Within r2SCAN meta-GGA, one fluorine atom per cell adsorbed on CsCl-type IrAl(110) (slab cell with in-plane area A = 101 Å^2) is found to have a mean Al-F nearest-neighbour distance for bonds between added atoms and the substrate of 1.68 Å.

Within r2SCAN meta-GGA, one fluorine atom per cell adsorbed on CsCl-type NiAl(110) (slab cell with in-plane area A = 93 Å^2) is found to have a mean Al-F nearest-neighbour distance for bonds between added atoms and the substrate of 1.68 Å.